r²SCAN run on a-InGaZnO4 at a low density of 5.53 g/cm³, Zn atom (with a share of the trapped electrons; neighbours O at 1.94, 2.11 and 2.11 Å; nearest metal In at 2.57 Å; 3.01 Å from the defect) at interstitial H (charge -1; as a hydroxyl; nearest metals Ga at 2.4 Å, Zn at 2.5 Å, Ga at 2.7 Å, In at 2.9 Å and Zn at 3.0 Å) (remark: not checked against measurements; a learned potential made the glass; metals trap two of the electrons, and in HSE06 such forms are almost never as stable as charge +1; includes a lasting rearrangement of the glass; without the cell's charged background, about 0.2 eV higher per unit of positive charge; with the core hole its sign may differ) finished: initial-state Zn 1s binding-energy shift (relative to its element's mean in the defect-free film) = 0.50 eV, initial-state Zn 1s binding-energy shift (relative to the same atom without the defect) = 0.29 eV
r²SCAN run on amorphous indium gallium zinc oxide with an atomic ratio of In:Ga:Zn = 2:2:1, Zn atom (bonded to 5 O; 3.27 Å from the defect) at interstitial H (charge -1; as a hydroxyl; nearest metals Zn at 2.5 Å, In at 2.7 Å, Zn at 2.7 Å, In at 3.0 Å and Ga at 3.1 Å) (remark: not checked against measurements; a learned potential made the glass; metals trap two of the electrons, and in HSE06 such forms are almost never as stable as charge +1; without the cell's charged background, about 0.2 eV higher per unit of positive charge; with the core hole its sign may differ) finished: initial-state Zn 1s binding-energy shift (relative to its element's mean in the defect-free film) = -0.04 eV, initial-state Zn 1s binding-energy shift (relative to the same atom without the defect) = -0.20 eV
r²SCAN run on amorphous indium gallium zinc oxide with an atomic ratio of In:Ga:Zn = 5:1:3, Zn atom (bonded to 4 O; 3.47 Å from the defect) at an O vacancy (charge +2; the missing O was bonded to 1 Ga and 2 Zn; nearest metals Zn at 2.4 Å, Zn at 2.5 Å, Ga at 2.7 Å, In at 2.9 Å and Ga at 3.4 Å) (remark: not checked against measurements; a learned potential made the glass; without the cell's charged background, about 0.2 eV higher per unit of positive charge; with the core hole its sign may differ) finished: initial-state Zn 1s binding-energy shift (relative to its element's mean in the defect-free film) = 0.59 eV, initial-state Zn 1s binding-energy shift (relative to the same atom without the defect) = 0.04 eV
r²SCAN run on amorphous In-Zn-O with In:Zn = 2:1, Zn atom (bonded to 4 O; 3.75 Å from the defect) at an O vacancy holding one H (charge +1; as H on metal; the missing O was bonded to 3 In and 1 Zn; nearest metals Zn at 2.2 Å, In at 2.2 Å, In at 2.3 Å, In at 2.3 Å and Zn at 3.4 Å) (remark: not checked against measurements; a learned potential made the glass; without the cell's charged background, about 0.2 eV higher per unit of positive charge; with the core hole its sign may differ) finished: initial-state Zn 1s binding-energy shift (relative to its element's mean in the defect-free film) = -0.23 eV, initial-state Zn 1s binding-energy shift (relative to the same atom without the defect) = -0.10 eV
r²SCAN run on amorphous Ga-Zn-O with Ga:Zn = 1:2, Zn atom (with a share of the trapped electrons; neighbours O at 1.94, 2.03 and 2.07 Å; nearest metal Zn at 2.59 Å; 4.35 Å from the defect) at interstitial H (charge -1; as a hydroxyl; nearest metals Zn at 2.3 Å, Zn at 2.4 Å, Ga at 2.6 Å, Ga at 2.6 Å and Ga at 2.9 Å) (remark: not checked against measurements; a learned potential made the glass; metals trap two of the electrons, and in HSE06 such forms are almost never as stable as charge +1; without the cell's charged background, about 0.2 eV higher per unit of positive charge; with the core hole its sign may differ) finished: initial-state Zn 1s binding-energy shift (relative to its element's mean in the defect-free film) = 0.71 eV, initial-state Zn 1s binding-energy shift (relative to the same atom without the defect) = 0.74 eV
r²SCAN run on amorphous In-Ga-Zn oxide (In:Ga:Zn = 5:1:6), Zn atom (bonded to 4 O and 1 H; to 4 O without the defect; 1.91 Å from the defect) at interstitial H (charge -1; as H on metal; nearest metals In at 1.9 Å, Zn at 1.9 Å, Zn at 3.0 Å, In at 3.1 Å and In at 3.3 Å) (remark: not checked against measurements; a learned potential made the glass; usually not the lowest form at this charge; without the cell's charged background, about 0.2 eV higher per unit of positive charge; with the core hole its sign may differ) finished: initial-state Zn 1s binding-energy shift (relative to its element's mean in the defect-free film) = -0.02 eV, initial-state Zn 1s binding-energy shift (relative to the same atom without the defect) = 0.19 eV
r²SCAN run on amorphous In-Zn oxide (In:Zn = 1:5), Zn atom (with a share of the trapped electrons; neighbours O at 1.95, 1.97 and 1.99 Å; nearest metal Zn at 2.63 Å; 2.49 Å from the defect) at interstitial H (charge -1; as a hydroxyl; nearest metals Zn at 2.4 Å, Zn at 2.5 Å, Zn at 2.5 Å, Zn at 2.6 Å and Zn at 2.7 Å) (remark: not checked against measurements; a learned potential made the glass; metals trap two of the electrons, and in HSE06 such forms are almost never as stable as charge +1; includes a lasting rearrangement of the glass; without the cell's charged background, about 0.2 eV higher per unit of positive charge; with the core hole its sign may differ) finished: initial-state Zn 1s binding-energy shift (relative to its element's mean in the defect-free film) = 0.88 eV, initial-state Zn 1s binding-energy shift (relative to the same atom without the defect) = 1.19 eV
r²SCAN run on amorphous indium gallium zinc oxide with an atomic ratio of In:Ga:Zn = 1:1:4, Zn atom (bonded to 4 O; 3.93 Å from the defect) at an O vacancy (charge 0; the missing O was bonded to 1 In, 1 Ga and 1 Zn; nearest metals Ga at 1.4 Å, Zn at 1.5 Å, In at 2.8 Å, Ga at 3.3 Å and Zn at 3.5 Å) (remark: not checked against measurements; a learned potential made the glass; with the core hole its sign may differ) finished: initial-state Zn 1s binding-energy shift (relative to its element's mean in the defect-free film) = 0.29 eV, initial-state Zn 1s binding-energy shift (relative to the same atom without the defect) = 0.07 eV
r²SCAN run on amorphous In-Zn oxide (In:Zn = 1:2), Zn atom (bonded to 4 O; 3.46 Å from the defect) at an O vacancy holding one H (charge +1; as H on metal; the missing O was bonded to 2 In and 2 Zn; nearest metals Zn at 1.9 Å, In at 2.1 Å, In at 2.3 Å, Zn at 2.9 Å and Zn at 3.5 Å) (remark: not checked against measurements; a learned potential made the glass; without the cell's charged background, about 0.2 eV higher per unit of positive charge; with the core hole its sign may differ) finished: initial-state Zn 1s binding-energy shift (relative to its element's mean in the defect-free film) = 0.22 eV, initial-state Zn 1s binding-energy shift (relative to the same atom without the defect) = 0.07 eV
r²SCAN run on amorphous In-Zn-O with In:Zn = 1:3, Zn atom (bonded to 4 O; 3.10 Å from the defect) at an O vacancy holding one H (charge -1; as H on metal; the missing O was bonded to 2 In and 2 Zn; nearest metals Zn at 1.8 Å, In at 2.0 Å, In at 2.3 Å, Zn at 2.4 Å and Zn at 3.3 Å) (remark: not checked against measurements; a learned potential made the glass; it may ionize in a larger cell; metals trap two of the electrons, and in HSE06 such forms are almost never as stable as charge +1; without the cell's charged background, about 0.2 eV higher per unit of positive charge; with the core hole its sign may differ) finished: initial-state Zn 1s binding-energy shift (relative to its element's mean in the defect-free film) = 0.04 eV, initial-state Zn 1s binding-energy shift (relative to the same atom without the defect) = -0.01 eV
r²SCAN run on amorphous indium gallium zinc oxide with an atomic ratio of In:Ga:Zn = 10:1:1, Zn atom (bonded to 4 O; 2.74 Å from the defect) at an O vacancy (charge +2; the missing O was bonded to 3 In and 1 Zn; nearest metals In at 2.5 Å, In at 2.5 Å, In at 2.6 Å, Zn at 2.7 Å and In at 3.3 Å) (remark: not checked against measurements; a learned potential made the glass; without the cell's charged background, about 0.2 eV higher per unit of positive charge; with the core hole its sign may differ) finished: initial-state Zn 1s binding-energy shift (relative to its element's mean in the defect-free film) = 0.25 eV, initial-state Zn 1s binding-energy shift (relative to the same atom without the defect) = 0.00 eV
r²SCAN run on amorphous In-Ga-Zn oxide (In:Ga:Zn = 2:1:1), Zn atom (bonded to 5 O; to 4 O without the defect; 2.67 Å from the defect) at interstitial H (charge -1; as H on metal; nearest metals Zn at 1.7 Å, In at 1.9 Å, In at 2.6 Å, Zn at 2.7 Å and In at 3.0 Å) (remark: not checked against measurements; a learned potential made the glass; usually not the lowest form at this charge; without the cell's charged background, about 0.2 eV higher per unit of positive charge; with the core hole its sign may differ) finished: initial-state Zn 1s binding-energy shift (relative to its element's mean in the defect-free film) = -0.03 eV, initial-state Zn 1s binding-energy shift (relative to the same atom without the defect) = -0.09 eV
r²SCAN run on amorphous indium gallium zinc oxide with an atomic ratio of In:Ga:Zn = 1:3:6, Zn atom (bonded to 3 O; to 4 O without the defect; 1.81 Å from the defect) at an O vacancy holding one H (charge -1; as H on metal; the missing O was bonded to 1 Ga and 2 Zn; nearest metals Ga at 1.5 Å, Zn at 1.7 Å, Zn at 1.8 Å, Zn at 2.7 Å and Ga at 3.3 Å) (remark: not checked against measurements; a learned potential made the glass; metals trap two of the electrons, and in HSE06 such forms are almost never as stable as charge +1; without the cell's charged background, about 0.2 eV higher per unit of positive charge; with the core hole its sign may differ) finished: initial-state Zn 1s binding-energy shift (relative to its element's mean in the defect-free film) = 0.51 eV, initial-state Zn 1s binding-energy shift (relative to the same atom without the defect) = 0.60 eV
r²SCAN run on amorphous Ga-Zn-O with Ga:Zn = 1:5, Zn atom (bonded to 4 O; 2.58 Å from the defect) at interstitial H (charge -1; as H on metal; nearest metals Zn at 1.7 Å, Zn at 1.8 Å, Zn at 2.6 Å, Zn at 3.3 Å and Zn at 3.3 Å) (remark: not checked against measurements; a learned potential made the glass; usually not the lowest form at this charge; without the cell's charged background, about 0.2 eV higher per unit of positive charge; with the core hole its sign may differ) finished: initial-state Zn 1s binding-energy shift (relative to its element's mean in the defect-free film) = 0.30 eV, initial-state Zn 1s binding-energy shift (relative to the same atom without the defect) = 0.01 eV
r²SCAN run on amorphous indium gallium zinc oxide with an atomic ratio of In:Ga:Zn = 1:1:2, Zn atom (bonded to 4 O; 3.51 Å from the defect) at interstitial H (charge -1; as a hydroxyl; nearest metals Ga at 2.3 Å, Zn at 2.4 Å, Zn at 2.5 Å, Zn at 2.5 Å and In at 3.1 Å) (remark: not checked against measurements; a learned potential made the glass; it may ionize in a larger cell; metals trap two of the electrons, and in HSE06 such forms are almost never as stable as charge +1; without the cell's charged background, about 0.2 eV higher per unit of positive charge; with the core hole its sign may differ) finished: initial-state Zn 1s binding-energy shift (relative to its element's mean in the defect-free film) = -0.50 eV, initial-state Zn 1s binding-energy shift (relative to the same atom without the defect) = 0.10 eV